DFT results

Within HSE06, Si on B's site next to Si on B's site in h-BN [P63/mmc] (at the measured lattice, charge +1, spin 1/2, about C1 symmetry, nucleus: N with 3 B at 1.44 to 1.45 Å, 3.77 Å from the atom with the most spin) is found to have an isotropic ¹⁴N hfcc of 1.93 MHz, an axial part b of the ¹⁴N hyperfine interaction (A∥ = a$_{iso}$ + 2b) of 0.39 MHz, a ¹⁴N NQCC of -0.06 MHz, a N↑ − N↓ in the atom's Voronoi cell of 0.010 electrons, a site-projected net spin of s character (PAW sphere) of 0.001 electrons and a p-orbital spin population in the atom's PAW sphere of 0.003 electrons. The $\mathrm{Ga_{Al}}$-$\mathrm{Ge_{Al}}$ associate in α-aluminum oxide (charge 0, spin 1/2, about C3 symmetry, nucleus: O with 3 Al at 1.83 to 1.96 Å and 1 Ge at 1.97 Å, 1.97 Å from the atom with the most spin, mean of 3 alike) was studied in DD-PBE0 on HSE06 geometries (remark: this charge is never the stable one), where its ¹⁷O isotropic hyperfine coupling constant equals -138 MHz, its anisotropic ¹⁷O hyperfine coupling constant b (A∥ = a + 2b) equals -20.4 MHz, its electric quadrupole interaction constant eQV_zz/h of O-17 equals 2.57 MHz and its N↑ − N↓ in the atom's Voronoi cell equals 0.120 electrons.